Computed values

r²SCAN-D4//ωB97X-D3(BJ) gives gaseous AlClBr2 (name: dibromochloroaluminium) (remark: not checked against measurements) an electron affinity (vertical) of 0.27 eV, an EA_ad of 1.60 eV and an E(neutral) − E(anion) at the anion's equilibrium geometry of 2.74 eV.
PBE0-D3(BJ)//ωB97X-D3(BJ) gives gaseous MoClI (name: chloroiodomolybdenum) (remark: not checked against measurements; probably a little low, as the bonds to iodine come out too short) an electron affinity (vertical) of 1.95 eV and an E(neutral) − E(anion) at the anion's equilibrium geometry of 2.83 eV.
ωB97M-V//ωB97X-D3(BJ) gives gaseous AlBrI2 (name: bromodiiodoaluminium) (remark: not checked against measurements) an electron affinity (vertical) of 0.34 eV, an EA_ad of 1.62 eV and an E(neutral) − E(anion) at the anion's equilibrium geometry of 2.62 eV.
PBE0-D3(BJ)//ωB97X-D3(BJ) gives gaseous SiOF2 (name: difluorooxosilicon) (remark: not checked against measurements) an electron affinity (vertical) of 0.60 eV, an EA_ad of 1.66 eV and an E(neutral) − E(anion) at the anion's equilibrium geometry of 2.90 eV.
ωB97M-V//ωB97X-D3(BJ) gives gaseous Co(NO) (name: nitrosylcobalt) (remark: not checked against measurements; a ground state's spin is unsure; spin-contaminated; lacks the spin-orbit correction; a species has a lower electronic state than the one used) an electron affinity (vertical) of 0.69 eV.
PBE0-D3(BJ)//ωB97X-D3(BJ) predicts that gaseous Ru(NMe2) (name: (dimethylamido)ruthenium) (remark: not checked against measurements) has an electron affinity (vertical) of 0.57 eV, an EA_ad of 0.62 eV and an E(neutral) − E(anion) at the anion's equilibrium geometry of 0.61 eV.
B2GP-PLYP-D3(BJ)//ωB97X-D3(BJ) predicts that gaseous YBr (name: yttrium monobromide) (remark: not checked against measurements; spin-contaminated) has an electron affinity (vertical) of 0.43 eV.
ωB97M-V//ωB97X-D3(BJ) gives gaseous Rh(NH2)2 (name: diamidorhodium) (remark: not checked against measurements) an electron affinity (vertical) of 1.01 eV.
ωB97M-V//ωB97X-D3(BJ) gives gaseous Cr(CO)2 (name: dicarbonylchromium) (remark: not checked against measurements; spin-contaminated; lacks the spin-orbit correction) an electron affinity (vertical) of 0.66 eV.
B2GP-PLYP-D3(BJ)//ωB97X-D3(BJ) gives gaseous MoCl(NCMe) (name: (acetonitrile)chloromolybdenum) (remark: not checked against measurements; a ground state's spin is unsure; spin-contaminated; an electronic state is unsure) an electron affinity (vertical) of 0.23 eV.
CCSD(T)//ωB97X-D3(BJ) gives gaseous CoCl2Br (name: bromodichlorocobalt) (remark: not checked against measurements; not a one-electron transition, so may not be a spectrum's first strong band) an electron affinity (vertical) of 4.12 eV and an E(neutral) − E(anion) at the anion's equilibrium geometry of 4.84 eV.
PBE0-D3(BJ)//ωB97X-D3(BJ) predicts that gaseous CuH(dmap) (name: (1-dimethylamino-2-propoxo)hydridocopper) (remark: not checked against measurements; the double hybrid and the other functionals disagree) has an electron affinity (vertical) of 1.02 eV and an E(neutral) − E(anion) at the anion's equilibrium geometry of 2.13 eV.
ωB97M-V//ωB97X-D3(BJ) predicts that gaseous RuO4 (name: ruthenium tetroxide) (remark: not checked against measurements; unsure, as CCSD(T) disagrees) has an electron affinity (vertical) of 2.95 eV and an EA_ad of 3.34 eV.
B2GP-PLYP-D3(BJ)//ωB97X-D3(BJ) gives gaseous VO2Cl (name: chlorodioxovanadium) (remark: not checked against measurements) an electron affinity (vertical) of 1.95 eV and an EA_ad of 2.41 eV.
B2GP-PLYP-D3(BJ)//ωB97X-D3(BJ) predicts that gaseous WSF2 (name: difluorosulfidotungsten) (remark: not checked against measurements) has an electron affinity (vertical) of 1.23 eV, an EA_ad of 1.57 eV and an E(neutral) − E(anion) at the anion's equilibrium geometry of 2.13 eV.
B2GP-PLYP-D3(BJ)//ωB97X-D3(BJ) gives gaseous Ni(CO)2(CNMe) (name: dicarbonyl(methyl isocyanide)nickel) (remark: not checked against measurements) an electron affinity (vertical) of -0.04 eV, an EA_ad of 0.52 eV and an E(neutral) − E(anion) at the anion's equilibrium geometry of 1.02 eV.